Simulation summary

DFT-LDA gives BaRuP (P4/nmm) (remark: doubtful: it includes the strain energy of another functional's geometry) a formation energy of -0.9 eV per atom. HSE gives Ac₂NOBr (P3m1, trigonal) a calculated band-gap energy of 2.6 eV. r²SCAN predicts that LuCo₂Ge₂ (I4/mmm, tetragonal) (-1.5% uniaxial strain along [001]) has a lattice parameter along the a axis of 3.896 Å, a lattice parameter c of 9.845 Å, a ρ of 9.738 g/cm^3, a mean nearest-neighbour distance of 2.442 Å, a smallest first-neighbour distance of germanium of 2.297 Å and a maximum first-shell Ge–neighbour separation r_max of 2.486 Å. HSE gives Cu₅SbTe₂ (I4/mmm, tetragonal) (remark: doubtful: it includes the strain energy of another functional's geometry) a formation energy of -0.1 eV per atom. rVV10 gives GeSe₂ (germanium(IV) selenide) (P6₃mc, hexagonal) (remark: doubtful: it relaxed to a cell whose proportions differ from the given one's by over 8%; without LO-TO splitting) a maximum zone-center phonon frequency (no LO-TO splitting) of 248 cm⁻¹. GGA-PBEsol gives Gd2AsN (P4/mmm) a ρ of 8.375 g/cm^3, a mean nearest-neighbour distance of 2.707 Å, a lattice parameter along the a axis of 3.829 Å, a lattice parameter c of 5.456 Å and an average distance from the Gd site to its 6 nearest neighbors of 2.714 Å. r²SCAN predicts that HgZnSe2 (Pmc21) (on the lattice of HgCdSe2) has a mean nearest-neighbour distance of 2.605 Å and an average distance from the Zn site to its 4 nearest neighbors of 2.569 Å. r²SCAN gives CdSe (Fm-3m) (at 0.5 GPa) (remark: without LO-TO splitting) a maximum zone-center phonon frequency (no LO-TO splitting) of 95 cm⁻¹. Experiment gives CdSe (wurtzite, P63mc) at ambient pressure a zone-centre TO phonon of 170 cm⁻¹ (E1). PET-MAD-S 1.6 (machine-learned potential) predicts that SrAl₂GaGe (Imm2, orthorhombic) has a volume of 22 Å3/atom. r²SCAN gives Ru₂Al₃ (I4/mmm, tetragonal) (-4.5% biaxial strain in the (110) plane) a D(E) averaged from about 0.2 eV below to about 0.2 eV above E_F of 0.224 states/eV per atom, a strain energy per atom of 80.77 meV/atom and an average in-plane normal stress (+ tensile, − compressive) of -23.64 GPa. r²SCAN gives monoclinic hafnium dioxide (P2₁/c, monoclinic) (+1% biaxial strain in the (010) plane) a strain energy per atom of 1.859 meV/atom and an average in-plane normal stress (+ tensile, − compressive) of 2.913 GPa. GGA-PBEsol predicts that CuAl₃P₂Se₂ (P-4m2, tetragonal) (on the lattice of CuGa3P2Se2) has a calculated minimum vertical band gap of 0.892 eV. SG4 gives Nb₂TaMo (C2/m, monoclinic) a volume of 17 Å3/atom. GGA-PBEsol predicts that SrCaAsI (R3m) has a hole eff. mass (directional harmonic avg.) of 0.557 m0, a Hill shear modulus of 19.14 GPa, an E_VRH of 47.73 GPa, a C11 of 63.23 GPa and a C12 of 18.72 GPa. r2SCAN+D3(BJ)-ATM gives Ba2V3O9 (P21) a maximum spin magnetic moment on a single atom of 0.768 μ_B. HSE gives Ta₂VFeCo₂ (C2/m, monoclinic) a D(E) averaged from about 0.4 eV below to about 0.4 eV above E_F of 0.725 states/eV per atom, a Hill shear modulus of 96.69 GPa, an E_VRH of 258.3 GPa, a Γ-point frequency of the computational cell's topmost phonon branch of 364.6 cm⁻¹, a Poisson's ratio (Voigt–Reuss–Hill average) of 0.336 and a longitudinal sound speed in the polycrystalline material of 5.560 km s⁻¹. r2SCAN+D3(BJ) gives La2WN4 (Fddd) a volume of 17 Å3/atom. DFT-LDA gives NbCoPdSi₂ (I-4m2, tetragonal) a D(E) averaged from about 0.2 eV below to about 0.2 eV above E_F of 0.770 states/eV per atom, a spin polarization P close to the Fermi level of 6.70 % and a maximum spin magnetic moment on a single atom of 0.146 μ_B. AM05 predicts that Ruddlesden–Popper Sr₄Ti₃O₁₀ (-1% biaxial strain in the (001) plane) has a strain energy per atom of 2.806 meV/atom and an average in-plane normal stress (+ tensile, − compressive) of -3.390 GPa. HSE predicts that SiTe2 (I-42d) has a calculated band-gap energy of 1.8 eV. r2SCAN+D3(BJ) gives Ga3P2As (P3m1) (+1.5% biaxial strain in the (0001) plane) a calculated minimum vertical band gap of 1.540 eV. GGA-PBEsol gives Hf₂GeN (P6₃/mmc, hexagonal) (+2.4% biaxial strain in the (0001) plane) a D(E) averaged from about 0.2 eV below to about 0.2 eV above E_F of 0.388 states/eV per atom and an average in-plane normal stress (+ tensile, − compressive) of 4.949 GPa. r²SCAN predicts that BaLaZn₂Si₂ (P-3m1, trigonal) (remark: without LO-TO splitting) has a maximum zone-center phonon frequency (no LO-TO splitting) of 300 cm⁻¹. PET-MAD-S 1.6 (machine-learned potential) predicts that Zn₅SSe₃Te (R3m, rhombohedral) has a C44 of 26.40 GPa, a Poisson's ratio (Voigt–Reuss–Hill average) of 0.286, a longitudinal sound speed in the polycrystalline material of 4.378 km s⁻¹, a polycrystalline transverse sound velocity of 2.395 km s⁻¹ and a θ_D from the mean sound velocity of 278.8 K.